First-principles data

At the HSE06 hybrid DFT level, interstitial Nb in diamond cubic Si (Fd-3m) (charge +1, spin 1, about C3v symmetry, nucleus: Si with 4 Si at 2.33 to 2.36 Å, 4.82 Å from the atom with the most spin, mean of 3 alike) (remark: sensitive to the k-mesh; the isotropic part lacks core polarization) shows an isotropic ²⁹Si hyperfine coupling a of -16.3 MHz and an axial ²⁹Si hyperfine coupling b (A∥ = a + 2b) of -1.88 MHz. At the ωB97M-V/SMD//B3LYP-D4 with no outer waters level, aqueous [Co(C5H7O2)(H2O)4]⁺ (octahedral, quartet, ligand bound by 2 carbonyl O; ligand, in any protonation state: acetylacetonate) shows a HOMO energy of -8.770 eV, a LUMO energy (may be a diffuse state) of 0.498 eV, a continuum solvation energy of -318.5 kJ/mol and a dipole moment (about the center of mass) of 12.00 D. At the r2SCAN meta-GGA level, the 10 O atoms (those within 4 Å of the defect) at an O vacancy holding one H (charge -1; as H on metal; the missing O was bonded to 2 In and 1 Zn; nearest metals Zn at 1.8 Å, In at 2.3 Å, In at 2.3 Å, Ga at 3.2 Å and Ga at 3.7 Å) in underdense amorphous InGaZnO4 of density 4.75 g/cm³ (remark: not checked against measurements; a learned potential made the glass; metals trap two of the electrons, and in HSE06 such forms are almost never as stable as charge +1; without the cell's charged background, about 0.2 eV higher per unit of positive charge) shows a mean initial-state O 1s binding-energy shift (relative to the same atoms without the defect) of -0.12 eV. At the r2SCAN+rVV10 level, pristine rutile TiO2(110) after adsorption of 5.2 HCl/nm² (1.15 nm^2 surface supercell) (remark: a rebuilt layer, which a real surface needn't reach; from a provisional projection; sensitive to the slab's thickness) shows a mean ICOHP of the intact back bonds to O before the modification (surface Ti bonded to 1 Cl of the added atoms) of -4.24 eV and a mean ICOHP of the intact back bonds to O after the modification (surface Ti bonded to 1 Cl of the added atoms) of -4.27 eV. At the rev-vdW-DF2 level, Al(CH3)F2* → Al(CH3)F* + F* on Mo(321) (remark: this method puts whole depositions too far uphill) shows a reaction energy (each species adsorbed separately) of -0.23 eV. At the r2SCAN on HSE06 geometries level, an O(i) center in baddeleyite (zirconia) (charge +1, spin 1/2, about C1 symmetry, nucleus: O with 1 O at 1.36 Å and 3 Zr at 2.19 to 2.79 Å, part of the defect and with the most spin) (remark: this charge is never the stable one; in a test radical the isotropic part was over 25% off the all-electron value) shows an isotropic ¹⁷O hyperfine coupling a of -68.0 MHz and an axial ¹⁷O hyperfine coupling b (A∥ = a + 2b) of -93.7 MHz. At the LAK on r2SCAN geometries level, a Zn atom (neighbours O at 1.95, 1.98, 2.01 and 2.06 Å; H at 1.81 Å; nearest metal Ga at 2.89 Å; 1.81 Å from the defect) at interstitial H (charge 0; as H on metal; nearest metals Zn at 1.8 Å, Zn at 2.3 Å, Zn at 2.4 Å, Ga at 2.7 Å and Ga at 2.8 Å) in amorphous Ga-Zn oxide (Ga:Zn = 1:2) (remark: a learned potential made the glass; the structure isn't a minimum in HSE06; this form is never the stable one in HSE06) shows a net s spin on the atom (in its PAW sphere) of -0.007 electrons, a net p spin on the atom (in its PAW sphere) of 0.002 electrons and a net d spin on the atom (in its PAW sphere) of 0.049 electrons. At the rev-vdW-DF2 level, RuH(ad) + H(ad) → Ru(ad) + H2(ad) on Ru(0001) (remark: this method missed its lab check) shows an activation barrier from the separately adsorbed reactants of 0.60 eV. According to rev-vdW-DF2//r2SCAN+rVV10, the etch step *WBr2 + *Br → WBr3(g) (the W is an adatom, and takes Br from the terrace) on W(110) with 0.9 Br per nm² on its terrace (1.13 nm² cell) (remark: not checked against measurements; the open-shell product is less sure) has a reaction energy (to the separated products) of 6.98 eV and a desorption energy of the gaseous product of 5.92 eV. According to RPBE on r2SCAN geometries, a vacancy of Ta in amorphous Cu50Ta50 (mean over sites) (remark: not checked against measurements; a learned potential made the glass; only 2 sites gave a value; sites were chosen for an easy hop of the host's atom) has a barrier for a neighbouring Ta atom to hop in of 0.41 eV. According to RPBE-D3//r2SCAN+rVV10, trimethyl(pyrrolidino)silane adsorbed on amorphous SiO2 with 4.1 F per nm² (molecular adsorption, coverage 0.69 nm⁻²) (remark: not checked against measurements; one small patch, and a learned potential made the glass; the surface is metastable, as it has a lower form) has an adsorption energy (negative if bound) of -0.64 eV. According to HSE06 on r2SCAN geometries, an O atom (bonded to 2 In, 1 Ga and 1 Zn; to 1 In, 1 Ga and 1 Zn without the defect; 2.96 Å from the defect) at an O vacancy holding two H (charge 0; as two H on metals; the missing O was bonded to 1 In, 1 Ga and 2 Zn; nearest metals In at 1.9 Å, Zn at 2.4 Å, Zn at 2.4 Å, Ga at 2.7 Å and Zn at 3.4 Å) in non-crystalline In–Ga–Zn oxide with [In]:[Ga]:[Zn] = 1:1:2 (remark: such values missed their lab check; a learned potential made the glass; includes a lasting rearrangement of the glass) has a quadrupole coupling C_Q of ¹⁷O of 1.65 MHz.